Computed values

Task: estimate the rev-vdW-DF2 result for Nb substituting for one Si atom at a depth of 4.6 Å in Si-terminated NiSi$_2$(111).
Answer: height of Nb above the clean surface's top atoms -4.56 Å, displacement of Nb from the lattice site 0.06 Å, distance from Nb to the nearest Ni 2.45 Å, distance from Nb to the nearest Si 2.72 Å, Bader charge of Nb 1.07 e and largest displacement of a host atom 0.23 Å